PBEsol gives the (100) surface of NaAlGe (P4/nmm) (8.3 Å film) a density of states within about 0.2 eV of the Fermi level of 0.137 states/eV per atom.